DFT-HSE06 run on MgRuIrGe (F-43m) (remark: doubtful: it includes the strain energy of another functional's geometry) finished: energy of formation = -0.50 eV/atom
HSE06+D3(BJ) run on Zr2VTe6 (C2/m) (remark: doubtful: it includes the strain energy of another functional's geometry) finished: energy of formation = -0.82 eV/atom
DFT-PBEsol run on SnTe2 (P-3m1) finished: energy of formation = -0.14 eV/atom
r2SCAN+SOC run on Mg3Ir2PtIn3 (P-62m) (remark: doubtful: it includes the strain energy of another functional's geometry) finished: energy of formation = -0.40 eV/atom
DFT-HSE06 run on Sn2GeTe3Se (Cm) finished: energy of formation = -0.16 eV/atom
DFT-HSE06 run on Zr4TeSe3 (Pmm2) finished: energy of formation = -1.32 eV/atom
DFT (LDA) run on TaNbN2 (Imm2) (remark: doubtful: it includes the strain energy of another functional's geometry) finished: energy of formation = -1.55 eV/atom
BEEF-vdW run on NbVO5 (Pnma) (remark: doubtful: it includes the strain energy of another functional's geometry) finished: energy of formation = -2.57 eV/atom
GAM run on NaHf2ZrO6 (Cm) (remark: doubtful: it includes the strain energy of another functional's geometry) finished: energy of formation = -2.60 eV/atom
DFT-PBEsol run on Rh6Ni5Pt3 (Amm2) finished: energy of formation = 0.00 eV/atom
r2SCAN+rVV10 run on TiAl2 (I41/amd) (remark: doubtful: it includes the strain energy of another functional's geometry) finished: energy of formation = -0.48 eV/atom
PET-OMat-S (machine-learned potential) run on Li2Cu2In8As3PS8 (Pm) finished: energy of formation = -0.54 eV/atom
MACE-MPA-0 (machine-learned potential) run on LaScNi2Sn2 (P-3m1) finished: energy of formation = -0.68 eV/atom
MS-PBEl run on CsZnInP2 (C2/m) (remark: doubtful: it includes the strain energy of another functional's geometry) finished: energy of formation = -0.32 eV/atom
PET-OMat-S+D3(BJ) (machine-learned potential) run on Ti3Fe5RuGe3 (Imm2) finished: energy of formation = -0.59 eV/atom
DFT-PBEsol run on MgPbSe2 (R3m) finished: energy of formation = -0.82 eV/atom
SevenNet-0 (machine-learned potential) run on SrAg5In (I-4m2) finished: energy of formation = -0.19 eV/atom
PET-OMAD-S (machine-learned potential) run on W2STe3 (Pm), ultrathin sheet, thickness 1 layer (remark: doubtful: it includes the strain energy of another functional's geometry) finished: energy of formation = -0.24 eV/atom
DFT (LDA) run on BaPd5Au7 (Imm2) (remark: doubtful: it includes the strain energy of another functional's geometry) finished: energy of formation = -0.18 eV/atom
DFT-PBEsol run on CsKAg2F6 (I422) finished: energy of formation = -1.87 eV/atom
rSCAN run on In2TeS (Ima2) finished: energy of formation = -0.45 eV/atom
DFT-HSE06 run on Ca4Al2N (I41/amd) (remark: doubtful: it includes the strain energy of another functional's geometry) finished: energy of formation = -0.48 eV/atom
DFT-r2SCAN run on MgRh4Ge6 (I-42m) finished: energy of formation = -0.46 eV/atom
RPA@r2SCAN run on Sr2CoVO6 (Fm-3m) (remark: doubtful: it includes the strain energy of another functional's geometry) finished: energy of formation = -2.49 eV/atom
DFT (LDA) run on CsCl-type CsH (Pm-3m) (remark: doubtful: it includes the strain energy of another functional's geometry) finished: energy of formation = -0.28 eV/atom; vs observed: CsH (Fm-3m): formation enthalpy -12 kcal/mol (298 K)
DFT-r2SCAN run on ZrTiZn4Al10 (P-1) finished: energy of formation = -0.17 eV/atom
DFT-HSE06 run on WMo2O8 (P-3m1), ultrathin sheet, thickness 1 layer (remark: doubtful: it includes the strain energy of another functional's geometry) finished: energy of formation = -1.88 eV/atom
PET-OMat-S (machine-learned potential) run on Fe6In2SnPb3 (Imm2) (remark: not the ground state) finished: energy of formation = 0.20 eV/atom
r2SCAN+SOC run on Ca8AuBi5 (I-4) finished: energy of formation = -0.99 eV/atom
DFT-PBEsol run on K2MnI6 (Fm-3m) finished: energy of formation = -0.99 eV/atom
DFT-r2SCAN run on SrBi2TiO6 (R3) finished: energy of formation = -2.24 eV/atom
DFT (LDA) run on monoclinic WO3 (P21/c) (remark: doubtful: it includes the strain energy of another functional's geometry) finished: energy of formation = -2.45 eV/atom; vs observed: formation enthalpy -842.7 kJ/mol, or -2.184 eV/atom (monoclinic, 298 K)